Computed values

Compound; Space group; Theory; Volume [Å3/atom]
Ag1 Rh1 Sr3; P21/c; r²SCAN; 33.2
YCrO3; C2/c; r2SCAN+U; 11.0